Relaxed structures from a DFT study of Si(CH3)2(OC(CH3)(CHC(CH3)(O))) adsorbed on Pt(111)

They can include metastable forms and reference structures, such as a clean host or a free molecule. Learned potentials proposed many of the starting structures, and made any amorphous part.

A slab (C7H13O2Pt100Si), relaxed in rev-vdW-DF2 with the first 50 atoms held:
123
Lattice="13.9799 0 0 -6.99 12.107 0 0 0 25" pbc="T T F"
Pt 0 0 6
Pt 2.796 0 6
Pt 5.592 0 6
Pt 8.388 0 6
Pt 11.184 0 6
Pt -1.398 2.421 6
Pt 1.398 2.421 6
Pt 4.194 2.421 6
Pt 6.99 2.421 6
Pt 9.786 2.421 6
Pt -2.796 4.843 6
Pt 0 4.843 6
Pt 2.796 4.843 6
Pt 5.592 4.843 6
Pt 8.388 4.843 6
Pt -4.194 7.264 6
Pt -1.398 7.264 6
Pt 1.398 7.264 6
Pt 4.194 7.264 6
Pt 6.99 7.264 6
Pt -5.592 9.686 6
Pt -2.796 9.686 6
Pt 0 9.686 6
Pt 2.796 9.686 6
Pt 5.592 9.686 6
Pt 0 1.614 8.283
Pt 2.796 1.614 8.283
Pt 5.592 1.614 8.283
Pt 8.388 1.614 8.283
Pt 11.184 1.614 8.283
Pt -1.398 4.036 8.283
Pt 1.398 4.036 8.283
Pt 4.194 4.036 8.283
Pt 6.99 4.036 8.283
Pt 9.786 4.036 8.283
Pt -2.796 6.457 8.283
Pt 0 6.457 8.283
Pt 2.796 6.457 8.283
Pt 5.592 6.457 8.283
Pt 8.388 6.457 8.283
Pt -4.194 8.878 8.283
Pt -1.398 8.878 8.283
Pt 1.398 8.878 8.283
Pt 4.194 8.878 8.283
Pt 6.99 8.878 8.283
Pt -5.592 11.3 8.283
Pt -2.796 11.3 8.283
Pt 0 11.3 8.283
Pt 2.796 11.3 8.283
Pt 5.592 11.3 8.283
Pt 1.396 0.808 10.537
Pt 4.195 0.804 10.537
Pt 7.002 0.793 10.537
Pt 9.791 0.796 10.543
Pt 12.58 0.796 10.538
Pt 0.007 3.24 10.536
Pt 2.8 3.234 10.531
Pt 5.594 3.217 10.534
Pt 8.396 3.218 10.54
Pt 11.195 3.229 10.539
Pt 7 5.637 10.537
Pt 9.796 5.646 10.541
Pt 5.596 8.064 10.54
Pt 8.41 8.073 10.529
Pt -4.184 10.494 10.53
Pt -1.386 10.486 10.526
Pt 6.993 10.492 10.521
Pt -1.388 5.666 10.566
Pt 1.406 5.676 10.585
Pt 4.202 5.669 10.579
Pt -2.773 8.063 10.554
Pt 0.011 8.053 10.582
Pt 2.797 8.059 10.585
Pt 1.414 10.467 10.575
Pt 4.162 10.467 10.584
Pt 0.011 0.004 12.835
Pt 2.797 0 12.834
Pt 5.59 0.005 12.832
Pt 11.193 -0.001 12.839
Pt -1.388 2.413 12.833
Pt 1.403 2.407 12.833
Pt 4.202 2.402 12.835
Pt 7.005 2.403 12.832
Pt 9.798 2.402 12.834
Pt 0.003 4.824 12.836
Pt 2.798 4.791 12.834
Pt 5.628 4.791 12.834
Pt 8.411 4.821 12.837
Pt 11.193 4.824 12.833
Pt 7.04 7.246 12.8
Pt -4.189 7.254 12.837
Pt -5.578 9.686 12.829
Pt -2.814 9.693 12.816
Pt -0.036 9.705 12.808
Pt 5.636 9.714 12.785
Pt 1.401 12.101 12.842
Pt 4.25 7.197 12.89
Pt 1.406 7.243 13.005
Pt -1.42 7.263 12.974
Pt 2.786 9.645 12.991
O 4.573 7.745 14.986
C 2.504 8.963 15.001
C 1.553 7.767 15.052
Si -1.214 7.546 15.273
C 3.899 8.73 15.398
H 2.967 6.156 15.53
O 0.323 8.232 15.521
H 2.05 9.821 15.515
H -2.21 9.809 15.634
H -0.852 5.081 15.712
H 1.256 5.746 15.768
C 1.999 6.548 15.856
H -3.392 8.512 15.959
H -2.486 5.628 16.128
C -2.338 8.808 16.073
H 4.334 10.702 16.097
C -1.42 5.905 16.166
H 5.614 9.484 16.447
C 4.533 9.659 16.387
H 2.064 6.84 16.921
H -2.103 8.866 17.149
H -1.124 6.012 17.223
H 4.076 9.503 17.379

A slab (C7H13O2Pt100Si), relaxed in rev-vdW-DF2 with the first 50 atoms held:
123
Lattice="13.9799 0 0 -6.99 12.107 0 0 0 25" pbc="T T F"
Pt 0 0 6
Pt 2.796 0 6
Pt 5.592 0 6
Pt 8.388 0 6
Pt 11.184 0 6
Pt -1.398 2.421 6
Pt 1.398 2.421 6
Pt 4.194 2.421 6
Pt 6.99 2.421 6
Pt 9.786 2.421 6
Pt -2.796 4.843 6
Pt 0 4.843 6
Pt 2.796 4.843 6
Pt 5.592 4.843 6
Pt 8.388 4.843 6
Pt -4.194 7.264 6
Pt -1.398 7.264 6
Pt 1.398 7.264 6
Pt 4.194 7.264 6
Pt 6.99 7.264 6
Pt -5.592 9.686 6
Pt -2.796 9.686 6
Pt 0 9.686 6
Pt 2.796 9.686 6
Pt 5.592 9.686 6
Pt 0 1.614 8.283
Pt 2.796 1.614 8.283
Pt 5.592 1.614 8.283
Pt 8.388 1.614 8.283
Pt 11.184 1.614 8.283
Pt -1.398 4.036 8.283
Pt 1.398 4.036 8.283
Pt 4.194 4.036 8.283
Pt 6.99 4.036 8.283
Pt 9.786 4.036 8.283
Pt -2.796 6.457 8.283
Pt 0 6.457 8.283
Pt 2.796 6.457 8.283
Pt 5.592 6.457 8.283
Pt 8.388 6.457 8.283
Pt -4.194 8.878 8.283
Pt -1.398 8.878 8.283
Pt 1.398 8.878 8.283
Pt 4.194 8.878 8.283
Pt 6.99 8.878 8.283
Pt -5.592 11.3 8.283
Pt -2.796 11.3 8.283
Pt 0 11.3 8.283
Pt 2.796 11.3 8.283
Pt 5.592 11.3 8.283
Pt 6.985 0.812 10.535
Pt 9.784 0.819 10.526
Pt 5.58 3.22 10.533
Pt 8.406 3.229 10.538
Pt -1.396 5.648 10.532
Pt 1.404 5.647 10.528
Pt 4.203 5.636 10.53
Pt 7.007 5.635 10.54
Pt 9.803 5.638 10.539
Pt -2.799 8.081 10.539
Pt 0.004 8.073 10.539
Pt 2.811 8.065 10.536
Pt 5.61 8.055 10.526
Pt 8.397 8.073 10.532
Pt -1.394 10.493 10.541
Pt 1.402 10.493 10.54
Pt 4.2 10.489 10.525
Pt 1.393 0.794 10.639
Pt 4.177 0.798 10.562
Pt 12.601 0.814 10.569
Pt 0.015 3.208 10.576
Pt 2.765 3.199 10.576
Pt 11.234 3.206 10.6
Pt -4.187 10.517 10.571
Pt 7.001 10.506 10.552
Pt 5.619 0.003 12.829
Pt 8.391 0.003 12.83
Pt 4.218 2.438 12.83
Pt 7.007 2.428 12.826
Pt 9.796 2.422 12.845
Pt 5.617 4.843 12.832
Pt 8.409 4.836 12.843
Pt -2.786 4.85 12.848
Pt 0.011 4.893 12.799
Pt 2.828 4.865 12.812
Pt 7.009 7.248 12.833
Pt -4.178 7.255 12.834
Pt -1.389 7.274 12.83
Pt 1.414 7.28 12.826
Pt 4.213 7.257 12.829
Pt -5.558 9.647 12.825
Pt 5.586 9.643 12.795
Pt -2.775 9.68 12.844
Pt 0.01 9.689 12.838
Pt 2.797 9.675 12.829
Pt 4.158 12.09 12.772
Pt -6.95 12.058 12.895
Pt 2.847 0.005 13.017
Pt -1.35 2.43 12.997
Pt 1.419 2.477 13.028
C -0.638 2.266 14.995
O 6.358 11.979 14.963
C 0.894 2.444 15.072
Si 2.792 0.351 15.321
H 0.731 4.605 15.349
C 12.881 0.939 15.437
H -1.156 3.084 15.518
H 4.568 2.105 15.6
O 1.512 1.38 15.716
H 2.359 3.936 15.662
C 1.281 3.745 15.763
H 5.224 0.471 15.854
H -5.53 10.418 15.854
C 4.351 1.116 16.035
H -3.784 10.142 16.094
C -4.599 10.869 16.226
H 11.01 1.486 16.298
C 11.872 0.843 16.537
H 4.554 11.913 16.674
H 1.042 3.647 16.837
H 4.215 1.235 17.124
H -4.713 11.079 17.303
H 12.316 1.225 17.471

A slab (C7H13O2Pt100Si), relaxed in rev-vdW-DF2 with the first 50 atoms held:
123
Lattice="13.9799 0 0 -6.99 12.107 0 0 0 25" pbc="T T F"
Pt 0 0 6
Pt 2.796 0 6
Pt 5.592 0 6
Pt 8.388 0 6
Pt 11.184 0 6
Pt -1.398 2.421 6
Pt 1.398 2.421 6
Pt 4.194 2.421 6
Pt 6.99 2.421 6
Pt 9.786 2.421 6
Pt -2.796 4.843 6
Pt 0 4.843 6
Pt 2.796 4.843 6
Pt 5.592 4.843 6
Pt 8.388 4.843 6
Pt -4.194 7.264 6
Pt -1.398 7.264 6
Pt 1.398 7.264 6
Pt 4.194 7.264 6
Pt 6.99 7.264 6
Pt -5.592 9.686 6
Pt -2.796 9.686 6
Pt 0 9.686 6
Pt 2.796 9.686 6
Pt 5.592 9.686 6
Pt 0 1.614 8.283
Pt 2.796 1.614 8.283
Pt 5.592 1.614 8.283
Pt 8.388 1.614 8.283
Pt 11.184 1.614 8.283
Pt -1.398 4.036 8.283
Pt 1.398 4.036 8.283
Pt 4.194 4.036 8.283
Pt 6.99 4.036 8.283
Pt 9.786 4.036 8.283
Pt -2.796 6.457 8.283
Pt 0 6.457 8.283
Pt 2.796 6.457 8.283
Pt 5.592 6.457 8.283
Pt 8.388 6.457 8.283
Pt -4.194 8.878 8.283
Pt -1.398 8.878 8.283
Pt 1.398 8.878 8.283
Pt 4.194 8.878 8.283
Pt 6.99 8.878 8.283
Pt -5.592 11.3 8.283
Pt -2.796 11.3 8.283
Pt 0 11.3 8.283
Pt 2.796 11.3 8.283
Pt 5.592 11.3 8.283
Pt 1.415 0.81 10.537
Pt 4.201 0.822 10.534
Pt 6.984 0.807 10.529
Pt 9.786 0.798 10.535
Pt 12.593 0.804 10.539
Pt 0.013 3.227 10.541
Pt 8.396 3.223 10.529
Pt 11.196 3.225 10.538
Pt -1.378 5.648 10.539
Pt 9.795 5.648 10.533
Pt -2.805 8.063 10.539
Pt 0.007 8.063 10.532
Pt -4.194 10.478 10.537
Pt -1.41 10.487 10.539
Pt 1.384 10.487 10.525
Pt 4.197 10.49 10.525
Pt 7.009 10.488 10.527
Pt 2.813 3.25 10.56
Pt 5.597 3.269 10.577
Pt 1.428 5.635 10.572
Pt 6.981 5.645 10.573
Pt 4.2 5.662 10.639
Pt 8.355 8.039 10.597
Pt 2.812 8.057 10.553
Pt 5.6 8.052 10.57
Pt 11.193 0.007 12.829
Pt -1.38 2.413 12.835
Pt 1.408 2.4 12.826
Pt 4.214 2.396 12.83
Pt 7.012 2.384 12.817
Pt 9.81 2.399 12.827
Pt -2.773 4.831 12.832
Pt 0.003 4.831 12.845
Pt 8.446 4.806 12.803
Pt -4.175 7.252 12.844
Pt -1.396 7.256 12.835
Pt 1.364 7.258 12.83
Pt -5.581 9.678 12.84
Pt -2.796 9.672 12.84
Pt -0.009 9.68 12.833
Pt 2.775 9.715 12.798
Pt 5.609 9.729 12.776
Pt -6.971 12.105 12.832
Pt -4.179 12.091 12.83
Pt -1.392 12.089 12.832
Pt 1.402 12.097 12.828
Pt 4.147 7.265 12.895
Pt 2.792 4.803 13.01
Pt 5.647 4.798 13.026
Pt 6.991 7.217 12.991
C 6.497 6.68 14.991
O 4.425 7.879 14.965
C 5.88 5.267 15.069
H 7.83 4.32 15.349
Si 3.114 4.691 15.317
C 5.586 7.748 15.431
H 7.466 6.716 15.509
H 3.715 2.27 15.613
H 6.432 3.251 15.663
O 4.65 5.268 15.713
C 6.81 4.279 15.762
H 2.018 6.876 15.827
H 1.972 2.541 15.854
C 2.973 2.964 16.038
H 0.911 5.503 16.096
C 1.949 5.849 16.214
H 7.005 9.102 16.266
C 6.02 8.678 16.519
H 5.288 9.481 16.66
H 6.844 4.537 16.837
H 3.136 3.028 17.128
H 2.198 5.858 17.289
H 6.141 8.109 17.456

A slab (C7H13O2Pt100Si), relaxed in rev-vdW-DF2 with the first 50 atoms held:
123
Lattice="13.9799 0 0 -6.99 12.107 0 0 0 25" pbc="T T F"
Pt 0 0 6
Pt 2.796 0 6
Pt 5.592 0 6
Pt 8.388 0 6
Pt 11.184 0 6
Pt -1.398 2.421 6
Pt 1.398 2.421 6
Pt 4.194 2.421 6
Pt 6.99 2.421 6
Pt 9.786 2.421 6
Pt -2.796 4.843 6
Pt 0 4.843 6
Pt 2.796 4.843 6
Pt 5.592 4.843 6
Pt 8.388 4.843 6
Pt -4.194 7.264 6
Pt -1.398 7.264 6
Pt 1.398 7.264 6
Pt 4.194 7.264 6
Pt 6.99 7.264 6
Pt -5.592 9.686 6
Pt -2.796 9.686 6
Pt 0 9.686 6
Pt 2.796 9.686 6
Pt 5.592 9.686 6
Pt 0 1.614 8.283
Pt 2.796 1.614 8.283
Pt 5.592 1.614 8.283
Pt 8.388 1.614 8.283
Pt 11.184 1.614 8.283
Pt -1.398 4.036 8.283
Pt 1.398 4.036 8.283
Pt 4.194 4.036 8.283
Pt 6.99 4.036 8.283
Pt 9.786 4.036 8.283
Pt -2.796 6.457 8.283
Pt 0 6.457 8.283
Pt 2.796 6.457 8.283
Pt 5.592 6.457 8.283
Pt 8.388 6.457 8.283
Pt -4.194 8.878 8.283
Pt -1.398 8.878 8.283
Pt 1.398 8.878 8.283
Pt 4.194 8.878 8.283
Pt 6.99 8.878 8.283
Pt -5.592 11.3 8.283
Pt -2.796 11.3 8.283
Pt 0 11.3 8.283
Pt 2.796 11.3 8.283
Pt 5.592 11.3 8.283
Pt 1.411 0.791 10.535
Pt 4.198 0.81 10.531
Pt 7.007 0.804 10.532
Pt 9.806 0.805 10.528
Pt 12.596 0.806 10.536
Pt 0.007 3.227 10.531
Pt 2.801 3.224 10.538
Pt 5.603 3.23 10.539
Pt 8.409 3.224 10.539
Pt 1.402 5.642 10.533
Pt 7.006 5.645 10.537
Pt 4.205 5.65 10.538
Pt 2.803 8.068 10.534
Pt 5.603 8.075 10.537
Pt 8.405 8.062 10.529
Pt 4.199 10.494 10.533
Pt 7.012 10.486 10.536
Pt 11.208 3.248 10.557
Pt 9.818 5.634 10.563
Pt -1.398 5.672 10.617
Pt -2.771 8.067 10.588
Pt -0.013 8.059 10.602
Pt -4.156 10.468 10.576
Pt -1.399 10.486 10.551
Pt 1.376 10.462 10.583
Pt 5.609 0.048 12.793
Pt 8.437 0.028 12.82
Pt -1.365 2.393 12.825
Pt 1.424 2.4 12.83
Pt 4.209 2.428 12.834
Pt 7.011 2.432 12.832
Pt 9.81 2.402 12.833
Pt 0.044 4.799 12.826
Pt 2.826 4.83 12.834
Pt 5.604 4.84 12.838
Pt 8.381 4.829 12.831
Pt 1.455 7.245 12.809
Pt 9.745 7.244 12.799
Pt 4.227 7.257 12.835
Pt 6.994 7.26 12.833
Pt -5.573 9.682 12.844
Pt 2.858 9.681 12.835
Pt 5.622 9.684 12.833
Pt -6.96 12.091 12.835
Pt -4.173 12.103 12.835
Pt 4.227 12.099 12.836
Pt 0.065 9.735 12.892
Pt 11.179 4.793 13.009
Pt -1.391 7.201 13.02
Pt -2.767 9.694 12.957
O -0.621 9.889 14.851
C -2.018 7.906 14.974
C -1.858 9.398 14.962
H -3.054 7.605 15.161
Si 11.226 4.724 15.319
C -1.049 6.956 15.449
H 1.019 6.463 15.646
H 0.694 8.238 15.563
H -1.274 2.754 15.707
H 9.269 6.278 15.74
H -2.696 11.227 15.742
O -1.444 5.747 15.83
H 10.986 2.33 15.909
C 0.331 7.274 15.927
H -3.766 9.802 15.931
H 8.877 4.577 16.037
C -2.725 10.151 15.956
C 11.741 3.107 16.102
C 9.663 5.34 16.158
H 0.29 7.298 17.031
H -2.317 9.983 16.97
H 11.837 3.246 17.192
H 9.851 5.476 17.237
